Computed values

ωB97X-D3(BJ) run on IrCl3·CH3CH(CH3)OH adduct preceding gas-phase protolysis to Ir(CH3CH(CH3)O)Cl2 and HCl, triplet finished: H-Cl distance (bond that the reaction forms) = 2.49 Å, H-Cl Mayer bond order (bond that the reaction forms) = 0.06
ωB97X-D3(BJ) run on gas-phase silylation TS for WO2Cl2 + SiHCl3 → WO2(SiCl3)Cl + HCl, singlet path finished: H-Cl distance (forming bond) = 1.45 Å, H-Cl Mayer bond order (forming bond) = 0.53
ωB97X-D3(BJ) run on gas-phase silylation TS for IrCl(CO)3 + SiH2Cl2 → Ir(SiHCl2)(CO)3 + HCl, singlet path, step 2 of 2 finished: H-Cl distance (bond that the reaction forms) = 1.48 Å, H-Cl Mayer bond order (bond that the reaction forms) = 0.57
ωB97X-D3(BJ) run on transition state for the gas-phase protolysis reaction Mo(OH)3Cl2 + H2O → Mo(OH)4Cl + HCl, doublet path finished: H-Cl distance (forming bond) = 1.42 Å, H-Cl Mayer bond order (forming bond) = 0.68
ωB97X-D3(BJ) run on transition state for the gas-phase protolysis reaction RuCl4 + HCOOH → Ru(HCOO)Cl3 + HCl, singlet path finished: H-Cl distance (forming bond) = 1.29 Å, H-Cl Mayer bond order (forming bond) = 0.94
ωB97X-D3(BJ) run on reactant complex of the protolysis reaction WO2Cl2 + (CH3)3CNH2 → WO2((CH3)3CNH)Cl + HCl in the gas phase, singlet finished: H-Cl distance (bond that the reaction forms) = 2.53 Å, H-Cl Mayer bond order (bond that the reaction forms) = 0.02
ωB97X-D3(BJ) run on transition state for the gas-phase protolysis reaction SiH2ClOH + H2O → SiH2(OH)2 + HCl, singlet path finished: H-Cl distance (forming bond) = 2.03 Å, H-Cl Mayer bond order (forming bond) = 0.17
ωB97X-D3(BJ) run on the gas-phase addition W((CH3)3CN)2(N(CH3)2)2 + HCl → W((CH3)3CNH)((CH3)3CN)(N(CH3)2)2Cl finished: H-Cl distance (broken bond, in the product) = 2.40 Å, H-Cl Mayer bond order (broken bond, in the product) = 0.03, W-Cl distance (new bond in the product) = 2.50 Å, W-Cl Mayer bond order (new bond in the product) = 0.77, H-N distance (new bond in the product) = 1.01 Å, H-N Mayer bond order (new bond in the product) = 0.93
ωB97X-D3(BJ) run on pre-reactive complex for the protonolysis reaction Rh(NH2)Cl2 + NH3 → Rh(NH2)2Cl + HCl in the gas phase, triplet finished: H-Cl distance (bond that the reaction forms) = 2.84 Å, H-Cl Mayer bond order (bond that the reaction forms) = 0.00